Calculations on migration of atomic fluorine into the Mo(321) stepped surface (the most weakly bound atom of an adsorbed layer of 10.8 F atoms/nm² (6 per cell), with the others left on the surface, from its most stable site on the surface to that up to 2.15 Å deep) with rev-vdW-DF2 (remark: not checked against measurements; a lower route may have been missed) yield an overall activation barrier Ea (not ZPE-corrected) of 5.00 eV, a ΔZPE‡ of 0.01 eV and a pre-exp. factor (300 °C) of 2.4e+12 s⁻¹. With r2SCAN+rVV10, we obtain for the etch step *WBr4 + *Br → WBr5(g) (the W is an adatom, and takes Br from the terrace) on W(110) with 3.5 Br per nm² on its terrace (1.13 nm² cell) (remark: not checked against measurements; a higher saddle may lie on the way; other bonds change too; the open-shell product is less sure; the saddle may be that of another motion) an overall activation energy with desorption included, taken as the largest climb from any state to a later one of 7.24 eV.